Simulation summary

orthorhombic La2O7Ti2 (space group #36) by DFT-r2SCAN => number of electrons in occupied 5d states per La atom 1.1, DOS-weighted average of E − E_VBM over occupied La 5d states -2.58 eV, number of electrons in occupied 4f states per La atom 0.2, DOS-weighted average of E − E_VBM over occupied La 4f states -1.41 eV, number of electrons in occupied 3d states per Ti atom 2.0, DOS-weighted average of E − E_VBM over occupied Ti 3d states -2.82 eV
monoclinic AuSrTe3V (space group #11) by r2SCAN+rVV10 => number of electrons in occupied 5d states per Au atom 9.8, Au 5d-band center vs. EF (occupied states) -4.46 eV, number of electrons in occupied 3d states per V atom 3.8, V 3d-band center vs. EF (occupied states) -1.26 eV, number of electrons in occupied 5s states per Te atom 1.8, Te 5s-band center vs. EF (occupied states) -11.26 eV
tetragonal Ba2Ga3Ge4In (space group #115) by DFT-r2SCAN => number of electrons in occupied 4p states per Ge atom 3.0, Ge 4p-band center vs. EF (occupied states) -3.19 eV
tetragonal Au2CuInTe4 (space group #121) by r2SCAN+rVV10 => number of electrons in occupied 5p states per In atom 1.8, number of electrons in occupied 5s states per Te atom 1.8, Te 5s-band center vs. EF (occupied states) -11.58 eV, number of electrons in occupied 5p states per Te atom 4.4, Te 5p-band center vs. EF (occupied states) -3.09 eV
C2H8NO3P (space group P212121) by r2SCAN+rVV10 => number of electrons in occupied 2p states per O atom 5.0, DOS-weighted average of E − E_VBM over occupied O 2p states -2.26 eV, number of electrons in occupied 2p states per N atom 4.0, DOS-weighted average of E − E_VBM over occupied N 2p states -6.24 eV
orthorhombic GeRu5Sc6 (space group #71) by DFT-r2SCAN => number of electrons in occupied 3d states per Sc atom 1.8, Sc 3d-band center vs. EF (occupied states) -2.02 eV, number of electrons in occupied 4d states per Ru atom 7.5, Ru 4d-band center vs. EF (occupied states) -1.91 eV, number of electrons in occupied 4s states per Ge atom 1.4, Ge 4s-band center vs. EF (occupied states) -9.09 eV
tetragonal ordered RhGa0.5Al0.5 (space group #123) by DFT-r2SCAN => number of electrons in occupied 3p states per Al atom 2.0, Al 3p-band center vs. EF (occupied states) -4.94 eV
triclinic MnO8P2Zn2 (space group #2) by r2SCAN+U => number of electrons in occupied 2p states per O atom 5.1, DOS-weighted average of E − E_VBM over occupied O 2p states -4.17 eV
monoclinic C9H6O3OsTe (space group #14) by r2SCAN+rVV10 => number of electrons in occupied 2p states per O atom 4.4, DOS-weighted average of E − E_VBM over occupied O 2p states -6.26 eV, number of electrons in occupied 5s states per Te atom 1.8, DOS-weighted average of E − E_VBM over occupied Te 5s states -10.13 eV, number of electrons in occupied 5p states per Te atom 4.0, DOS-weighted average of E − E_VBM over occupied Te 5p states -1.85 eV
monoclinic Ba2GaPt6Sn (space group #12) by DFT-r2SCAN => number of electrons in occupied 5p states per Ba atom 6.0, Ba 5p-band center vs. EF (occupied states) -13.19 eV, number of electrons in occupied 5d states per Pt atom 9.2, Pt 5d-band center vs. EF (occupied states) -2.89 eV, number of electrons in occupied 4s states per Ga atom 1.3, Ga 4s-band center vs. EF (occupied states) -6.98 eV
BaSrGa2Si2 (space group P63/mmc) by DFT-r2SCAN => number of electrons in occupied 3p states per Si atom 3.3, Si 3p-band center vs. EF (occupied states) -3.05 eV
hexagonal Au6InLi (space group #187) by DFT-r2SCAN => number of electrons in occupied 5d states per Au atom 9.7, Au 5d-band center vs. EF (occupied states) -4.54 eV, number of electrons in occupied 5s states per In atom 1.3, In 5s-band center vs. EF (occupied states) -6.64 eV, number of electrons in occupied 5p states per In atom 2.6, In 5p-band center vs. EF (occupied states) -4.27 eV
half-Heusler GdPtSb by DFT-r2SCAN => number of electrons in occupied 5s states per Sb atom 1.6, DOS-weighted average of E − E_VBM over occupied Sb 5s states -10.00 eV, number of electrons in occupied 5p states per Sb atom 3.6, DOS-weighted average of E − E_VBM over occupied Sb 5p states -3.29 eV
orthorhombic MgNi2Y2 (space group #65) by DFT-r2SCAN => number of electrons in occupied 4d states per Y atom 2.3, Y 4d-band center vs. EF (occupied states) -1.92 eV, number of electrons in occupied 3d states per Ni atom 8.9, Ni 3d-band center vs. EF (occupied states) -1.86 eV
rhombohedral NaPrSe2 (space group #166) by r2SCAN+rVV10 => number of electrons in occupied 5d states per Pr atom 1.8, number of electrons in occupied 4p states per Se atom 4.8, DOS-weighted average of E − E_VBM over occupied Se 4p states -1.43 eV
triclinic B6CrH16 (space group #2) by r2SCAN+rVV10 => number of electrons in occupied 3d states per Cr atom 4.7, DOS-weighted average of E − E_VBM over occupied Cr 3d states -1.97 eV, number of electrons in occupied 2p states per B atom 2.5, DOS-weighted average of E − E_VBM over occupied B 2p states -4.57 eV, number of electrons in occupied 1s states per H atom 0.8, DOS-weighted average of E − E_VBM over occupied H 1s states -4.87 eV
CsInNbCl6 (space group C2/c) by r2SCAN+rVV10 => number of electrons in occupied 5p states per Cs atom 6.0, DOS-weighted average of E − E_VBM over occupied Cs 5p states -8.51 eV, number of electrons in occupied 5s states per In atom 1.9, DOS-weighted average of E − E_VBM over occupied In 5s states -3.10 eV, number of electrons in occupied 5p states per In atom 0.9, number of electrons in occupied 4d states per Nb atom 3.5
triclinic C11H11BrO2S (space group #2) by r2SCAN+rVV10 => number of electrons in occupied 2p states per C atom 2.9, DOS-weighted average of E − E_VBM over occupied C 2p states -4.15 eV, number of electrons in occupied 1s states per H atom 0.7, DOS-weighted average of E − E_VBM over occupied H 1s states -5.37 eV, number of electrons in occupied 2p states per O atom 4.8, DOS-weighted average of E − E_VBM over occupied O 2p states -2.99 eV
GdMn2Ge2 (space group I4/mmm) by DFT-r2SCAN => number of electrons in occupied 4s states per Ge atom 1.4, Ge 4s-band center vs. EF (occupied states) -9.16 eV, number of electrons in occupied 4p states per Ge atom 3.3, Ge 4p-band center vs. EF (occupied states) -3.11 eV
thortveitite-type Ge2In2O7 by DFT-r2SCAN => number of electrons in occupied 5s states per In atom 0.5, DOS-weighted average of E − E_VBM over occupied In 5s states -4.74 eV, number of electrons in occupied 5p states per In atom 0.7, DOS-weighted average of E − E_VBM over occupied In 5p states -2.89 eV, number of electrons in occupied 4s states per Ge atom 0.5, DOS-weighted average of E − E_VBM over occupied Ge 4s states -6.93 eV
tetragonal AsNi14V (space group #123) by DFT-r2SCAN => number of electrons in occupied 3d states per V atom 3.9, V 3d-band center vs. EF (occupied states) -2.71 eV, number of electrons in occupied 3d states per Ni atom 8.8, Ni 3d-band center vs. EF (occupied states) -2.27 eV, number of electrons in occupied 4s states per As atom 1.7, As 4s-band center vs. EF (occupied states) -12.95 eV
tetragonal Ni2P2Yb (space group #139) by DFT-r2SCAN => number of electrons in occupied 5d states per Yb atom 2.2, number of electrons in occupied 4f states per Yb atom 13.7, Yb 4f-band center vs. EF (occupied states) -0.42 eV, number of electrons in occupied 3d states per Ni atom 8.9, Ni 3d-band center vs. EF (occupied states) -2.44 eV, number of electrons in occupied 3p states per P atom 3.7
monoclinic Co2InSc8 (space group #12) by DFT-r2SCAN => number of electrons in occupied 5p states per In atom 3.1, In 5p-band center vs. EF (occupied states) -1.85 eV
monoclinic GeLa6Sn2Te3 (space group #12) by r2SCAN+rVV10 => number of electrons in occupied 5d states per La atom 2.0, La 5d-band center vs. EF (occupied states) -1.92 eV, number of electrons in occupied 4f states per La atom 0.1, La 4f-band center vs. EF (occupied states) -1.28 eV, number of electrons in occupied 5s states per Sn atom 1.4, Sn 5s-band center vs. EF (occupied states) -6.36 eV
tetragonal GeMnNi2 (space group #123) by DFT-r2SCAN => number of electrons in occupied 4p states per Ge atom 3.2, Ge 4p-band center vs. EF (occupied states) -4.77 eV
tetragonal As2CuU (space group #129) by DFT-r2SCAN => number of electrons in occupied 6d states per U atom 2.7, number of electrons in occupied 5f states per U atom 3.0, U 5f-band center vs. EF (occupied states) -0.92 eV, number of electrons in occupied 3d states per Cu atom 9.7, Cu 3d-band center vs. EF (occupied states) -3.60 eV, number of electrons in occupied 4s states per As atom 1.5
cubic AgCl6DyFr2 (space group #225) by r2SCAN+rVV10 => number of electrons in occupied 4d states per Ag atom 9.9, DOS-weighted average of E − E_VBM over occupied Ag 4d states -1.46 eV, number of electrons in occupied 5d states per Dy atom 1.7, number of electrons in occupied 3p states per Cl atom 5.6, DOS-weighted average of E − E_VBM over occupied Cl 3p states -2.21 eV
orthorhombic AuGaLa2Te5 (space group #36) by r2SCAN+rVV10 => number of electrons in occupied 5d states per La atom 1.9, number of electrons in occupied 4f states per La atom 0.2, DOS-weighted average of E − E_VBM over occupied La 4f states -1.54 eV, number of electrons in occupied 5d states per Au atom 9.7, DOS-weighted average of E − E_VBM over occupied Au 5d states -4.45 eV, number of electrons in occupied 4s states per Ga atom 1.2
monoclinic Cl7ThTl3 (space group #8) by r2SCAN+rVV10 => number of electrons in occupied 6s states per Tl atom 1.9, DOS-weighted average of E − E_VBM over occupied Tl 6s states -2.81 eV, number of electrons in occupied 6p states per Tl atom 0.7, number of electrons in occupied 6d states per Th atom 2.0, number of electrons in occupied 5f states per Th atom 0.6, DOS-weighted average of E − E_VBM over occupied Th 5f states -1.51 eV
rhombohedral P2Se6Te (space group #146) by r2SCAN+rVV10 => number of electrons in occupied 3p states per P atom 3.0, number of electrons in occupied 5s states per Te atom 2.0, DOS-weighted average of E − E_VBM over occupied Te 5s states -11.41 eV, number of electrons in occupied 5p states per Te atom 3.2, number of electrons in occupied 4p states per Se atom 4.3, DOS-weighted average of E − E_VBM over occupied Se 4p states -2.42 eV
orthorhombic Au3La2Pd (space group #25) by DFT-r2SCAN => number of electrons in occupied 5d states per Au atom 9.6, Au 5d-band center vs. EF (occupied states) -4.78 eV
tetragonal BiIn2Pt9 (space group #123) by DFT-r2SCAN => number of electrons in occupied 6s states per Bi atom 1.8, Bi 6s-band center vs. EF (occupied states) -11.41 eV, number of electrons in occupied 6p states per Bi atom 2.8, Bi 6p-band center vs. EF (occupied states) -5.57 eV